Calculated properties

PBEsol predicts that the (010) facet of orthorhombic V2O5 (Pmmn) (17.3 Å thick film) has a mean distance to the nearest neighbour of 1.696 Å, a distance between the film's outermost nuclei of 15.95 Å and a shortest distance between two atoms of 1.590 Å.

PET-OMat-S (machine-learned potential) gives Pb substituting for Al (next to 6 Al, 1 Cu and 4 Pt) in PtCuAl3 (P-3m1) (1 in 18) a substitution energy of 2.48 eV.